DFT results

YRh₂B₂C(112) surface (#139), B termination above YRh₂C by r2SCAN meta-GGA -> half the trace of the surface stress tensor (tensile positive) 1.2 N/m
Cu₂AuGa(001) surface (#59), Au termination above Ga by r2SCAN meta-GGA -> half the trace of the surface stress tensor (tensile positive) 1.4 N/m
Ti₄N₃(201) surface (#65), Ti₄N₃ termination above Ti₄N₃ by r2SCAN meta-GGA -> half the trace of the surface stress tensor (tensile positive) 4.1 N/m
Sc₅ZrIn₆(100) surface (#71), Sc₅ZrIn₆ termination above Sc₅ZrIn₆ by r2SCAN meta-GGA -> half the trace of the surface stress tensor (tensile positive) 2.1 N/m
Sr6In2N (Fm-3m), (110) surface, ending in 2 Sr over Sr2In2N by r2SCAN meta-GGA -> half the trace of the surface stress tensor (tensile positive) 0.1 N/m
CsFe2Se3 (Cmcm), (010) surface, ending in Cs over Se by r2SCAN+rVV10 -> half the trace of the surface stress tensor (tensile positive) 0.1 N/m
InSe₂(112̄) surface (#12), 2 Se termination above In by r2SCAN+rVV10 -> half the trace of the surface stress tensor (tensile positive) 0.6 N/m
hexagonal MnNiGe (P63/mmc), (10-10) surface, ending in half a plane of Mn over NiGe by r2SCAN meta-GGA -> half the trace of the surface stress tensor (tensile positive) 1.4 N/m